1. PbWF5 (C2/c): r²SCAN+U distance to the next valence band of its spin 0.00 eV
2. CaLaTiO₄ (Aem2): r²SCAN+U distance to the next valence band of its spin 0.00 eV
3. GdIrZn4 (F-43m): r²SCAN distance to the next valence band of its spin 0.67 eV
4. KFeZrSe₃ (P2₁/m): r²SCAN+rVV10 distance to the next valence band of its spin 0.00 eV
5. CeAgBr₆ (P1̄): r²SCAN+rVV10 distance to the next valence band of its spin 0.30 eV
6. MnFeF₄ (P2₁/c): r²SCAN+U distance to the next valence band of its spin 0.77 eV
7. NaCe₅Te₈ (I4̄): r²SCAN+rVV10 distance to the next valence band of its spin 0.00 eV, distance to the valence top of the other spin 0.03 eV
8. CuZnPdO₄ (Imma): r²SCAN distance to the next valence band of its spin 0.02 eV
9. FeSc₂PuO₈ (Cmmm): r²SCAN+U distance to the next valence band of its spin 0.01 eV
10. TlBa₂Cu₂CmO₇ (Pmm2): r²SCAN distance to the next valence band of its spin 0.12 eV
11. Rb₃PaU₂As₆ (C2/m): r²SCAN+rVV10 distance to the next valence band of its spin 0.13 eV
12. CrTa₂O₆ (C2/m): r²SCAN+U distance to the next valence band of its spin 0.82 eV
13. LiSrRuF₆ (P312): r²SCAN distance to the next valence band of its spin 0.00 eV, distance to the valence top of the other spin 0.41 eV
14. CsPt(SO₄)₂ (P1̄): r²SCAN distance to the next valence band of its spin 0.13 eV
15. Na₃Mn₂PuO₆ (C2/m): r²SCAN+U distance to the next valence band of its spin 0.00 eV
16. RbGdTeSe (R3m): r²SCAN+rVV10 distance to the next valence band of its spin 0.00 eV